DFT results

According to DFT (PBEsol), Sc2MnAuC (P4/mmm) (at 2 gigapascals) (remark: not the ground state; without LO-TO splitting) has an ω_max(Γ) of 793 cm-1.

At the hybrid DFT (HSE06) level, Ba2LuAgO4 (P4/mmm) (remark: without LO-TO splitting) shows an ω_max(Γ) of 628 cm-1.

According to hybrid DFT (HSE06), Sr4CdHgAs4 (Cm) (+0.5% biaxial strain in the (001) plane) (remark: without LO-TO splitting) has an ω_max(Γ) of 176 cm-1.

According to DFT (r2SCAN), ScYTa2O8 (P2) (remark: without LO-TO splitting) has an ω_max(Γ) of 823 cm-1.

According to DFT (PBEsol), SrHfSe3 (P-1) (in the unit cell of BaHfSe3) (remark: without LO-TO splitting) has an ω_max(Γ) of 222 cm-1.

At the DFT (PBEsol) level, AlBNAs (R3m) (remark: without LO-TO splitting) shows an ω_max(Γ) of 866 cm-1.

At the GFN1-xTB (tight binding) level, ordered BeSe0.4Te0.6 (I-4m2) (remark: without LO-TO splitting) shows an ω_max(Γ) of 677 cm-1.

At the DFT-LDA level, RbCdTlCl6 (P312) (on the lattice of CsCdTlCl6) (remark: without LO-TO splitting) shows an ω_max(Γ) of 242 cm-1.

According to DFT-LDA, Cs2KRuH6 (Fm-3m) (remark: without LO-TO splitting) has an ω_max(Γ) of 1823 cm-1.

According to DFT (PBEsol), Ta3VC2Si2 (Pm) (remark: without LO-TO splitting) has an ω_max(Γ) of 713 cm-1.

According to SevenNet-0 (machine-learned potential), CaIn2O4 (Fd-3m) (remark: without LO-TO splitting) has an ω_max(Γ) of 552 cm-1.

At the PET-OMat-S (machine-learned potential) level, ZrV2CN2 (Imm2) (remark: without LO-TO splitting) shows an ω_max(Γ) of 652 cm-1.

According to DFT (PBEsol), Sc2InAlN4 (R-3m) (remark: without LO-TO splitting) has an ω_max(Γ) of 675 cm-1.

At the DFT (PBEsol) level, Mg4Se3O (P-43m) (remark: without LO-TO splitting) shows an ω_max(Γ) of 410 cm-1.

At the DFT (r2SCAN) level, γ''-NbNi3 (I4/mmm) ([110] axis strained by +1%, remaining dimensions unchanged) (remark: without LO-TO splitting) shows an ω_max(Γ) of 243 cm-1.

At the MACE-MPA-0 (machine-learned potential) level, Mg4S2SeTe (I-42m) (remark: without LO-TO splitting) shows an ω_max(Γ) of 288 cm-1.

At the MACE-MPA-0 (machine-learned potential) level, LaYGaGe (Amm2) (remark: without LO-TO splitting) shows an ω_max(Γ) of 181 cm-1.

According to DFT (r2SCAN), C40 VSi2 (P6_222) (uniaxially strained by -1.2% along [11-20]) (remark: without LO-TO splitting) has an ω_max(Γ) of 430 cm-1.

At the DFT (r2SCAN) level, cubic perovskite CsMgCl3 (at 1 gigapascals) (remark: without LO-TO splitting) shows an ω_max(Γ) of 252 cm-1.

According to DFT (r2SCAN), ordered In0.75Al0.25P (Pm) (remark: without LO-TO splitting) has an ω_max(Γ) of 413 cm-1.

At the vdW-DF-C09 level, PtSBr2 (P2_1/m) (remark: without LO-TO splitting) shows an ω_max(Γ) of 373 cm-1.

According to DFT (r2SCAN), rock-salt TiC (Fm-3m) (+1.5% uniaxial strain along [110], other dimensions held) (remark: without LO-TO splitting) has an ω_max(Γ) of 509 cm-1.

At the DFT-LDA level, CuAgB2S4 (I-4) (ε_biax = +2.4% in the (100) plane) (remark: without LO-TO splitting) shows an ω_max(Γ) of 647 cm-1.

At the hybrid DFT (HSE06) level, YAlOSe2 (P4/nmm) (remark: without LO-TO splitting) shows an ω_max(Γ) of 543 cm-1.